Hf2C (R-3m), (11-20) surface plane, 4.9 Å slab by WC (remark: doubtful: it includes the strain energy of another functional's geometry) → surface energy σ 3.02 J m⁻²